## GeAs2O7 (P-1, No. 2), hole carriers
r2SCAN with spin–orbit coupling results
remark: The holes are so heavy that they may hop rather than move in bands, which the calculation assumes
absolute Seebeck coefficient S(T = 900 K) at doping level N = 1e+18 cm⁻³: 810 uV/K
absolute Seebeck coefficient S(T = 900 K) at doping level N = 1e+19 cm⁻³: 612 uV/K
absolute Seebeck coefficient S(T = 900 K) at doping level N = 1e+20 cm⁻³: 413 uV/K
absolute Seebeck coefficient S(T = 900 K) at doping level N = 1e+21 cm⁻³: 214 uV/K

## yttrium scandium nitride Y5ScN6 (C2/m, No. 12), hole carriers
HSE06 with spin–orbit coupling results
absolute Seebeck coefficient S(T = 900 K) at doping level N = 1e+18 cm⁻³: 619 uV/K
absolute Seebeck coefficient S(T = 900 K) at doping level N = 1e+19 cm⁻³: 474 uV/K
absolute Seebeck coefficient S(T = 900 K) at doping level N = 1e+20 cm⁻³: 282 uV/K
absolute Seebeck coefficient S(T = 900 K) at doping level N = 1e+21 cm⁻³: 125 uV/K